Within r²SCAN, Hf4B2AsTe (Pmma, #51) is found to have a modulus of rigidity of 93 GPa and a Young modulus of 229 GPa.
Within r²SCAN, AlAu3ReSi (P2_1/m, #11) is found to have a modulus of rigidity of 40 GPa and a Young modulus of 111 GPa.
Within r²SCAN, La3Ta2N6 (I4/mmm) is found to have a modulus of rigidity of 91 GPa and a Young modulus of 232 GPa.
RbLa2Te3 (P63/mmc) was studied in r²SCAN+rVV10, where its modulus of rigidity equals 19 GPa and its Young modulus equals 48 GPa.